Computed values

Task: estimate the r²SCAN result for a regular Si atom (as a self-trapping site) near the interface of HfO2/SiO2 on Si(001) (model 2) (1.9 Å into the amorphous SiO2 from interface 1, the upper (001) face of Si against SiO2, at a site bonded to 4 O) (remark: one site in one model; shallow levels aren't counted).
Answer: most stable charge state over the full Si bandgap 0.00 e

Task: estimate the r²SCAN result for O at an interstitial site near the interface between (001)-oriented silicon and its SiO2 overlayer in model 2 (8.2 Å into the Si from interface 2, bonded to 2 Si at charge 0) (remark: one site in one model; shallow levels aren't counted).
Answer: most stable charge state over the full Si bandgap 0.00 e